First-principles data

r2SCAN with half a core hole predicts that an O atom (neighbours Ga at 1.83 Å (which has 4 O), Zn at 1.88 Å (4 O), Zn at 2.02 Å (4 O)) in melt-quenched amorphous InGaZnO₄ (quench rate 3 K/ps) (defect-free, quenched sample 7, 1 eV broadening, energy scale calibrated to ZnO's measured peak) (remark: such values missed their lab check; a learned potential made the glass) has a photon energy at which the O K-edge absorption cross section first reaches 0.25 Mb of 532.09 eV, an O K-edge XAS centroid (528–548 eV) of 538.98 eV, an O K-edge XAS peak position (1st of 3 peaks) of 534.4 eV, an O K-edge NEXAFS peak energy (2nd peak out of 3) of 536.1 eV and an O K-edge photoabsorption peak location (no. 3 of 3) of 542.0 eV.